Ir3Ge2Te (P21/c) / r2SCAN+rVV10 / magnetic moment per atom: 0.00 Bohr magnetons per atom